HfPtO4 (space group I41md) by DFT (PBEsol) (remark: doubtful) → mean electronic relative permittivity 7.429, long-wavelength refractive index (mean over directions) 2.726
NaAlAsH (space group P63mc) by EV93 → mean electronic relative permittivity 5.956, long-wavelength refractive index (mean over directions) 2.440, birefringence (extraordinary less ordinary index) -0.517